Within MN12-L, MgGeAsP [I2$_1$2$_1$2$_1$] is found to have an electron effective mass of 0.41 m₀.

B$_2$NP [Pmn2$_1$] was studied in GFN1-xTB (tight binding) (remark: doubtful), where its electron effective mass equals 1.65 m₀.

Na$_2$GeBr$_3$Cl [Amm2] was studied in revTPSS (remark: doubtful), where its electron effective mass equals 0.71 m₀.

Within r²SCAN+D4, MgCd3SeTe3 [R3m] is found to have an electron effective mass of 0.12 m₀.